First-principles data

Task: estimate the r2SCAN (CP2K, on a learned potential's structure, mesh ang: 28, transmission mesh ang: 130) result for a (10$\bar{1}$3) Ru GB with O solute occupying the substitutional site with less free volume.
Answer: specific resistance 0.596 fΩ m²

Q: What does r2SCAN (CP2K, relaxed, arrangements: 3, cutoff ry: 1400, spin orbit: False) give for a rough Si(001)/SiO$_2$ interface with As hopping via Si³⁺-O-Si³⁺ (site 21, θ(Si-O-Si) = 146°)?
A: The formation energy relative to the atom in crystalline Si is 4.20 eV.

Task: estimate the HSE06 result for Sn migration along the O–Si⁴⁺–O path in a-SiO$_2$ containing an oxygen vacancy (around site 9, Si–O–Si angles 118° and 126°) (remark: the structure didn't stay intact).
Answer: formation energy relative to the atom in crystalline Si 4.70 eV

Q: What does r2SCAN give for a Σ5(310) Cu GB with C_Cu at the compressed site?
A: The excess volume is 0.454 Å and the specific resistance is 0.705 fΩ m².

Task: estimate the LDA (CP2K, on a learned potential's structure, grid ry: 600, mesh ang: 28, transmission mesh ang: 130) result for the Cu Σ3(112) GB with interstitial S at site 1.
Answer: specific resistance 0.635 fΩ m²

Q: What does r2SCAN (our DFT code, four layers) give for an O adlayer on a monolayer Y film on Lu(0001) under an imposed strain of +2%?
A: The O adsorption energy at 1/4 ML is -6.42 eV.

Q: What does r2SCAN (our DFT code, on a learned potential's structure, lead ang: 30, mesh ang: 28, transmission mesh ang: 130) give for the molybdenum Σ = 3 (111) boundary with one compressed-site vacancy per 2-fold supercell?
A: The specific resistance is 0.848 fΩ m².

Task: estimate the r2SCAN (our DFT code, four layers) result for O* on Pd(111).
Answer: O adsorption energy from 1/2 to 1 ML 0.58 eV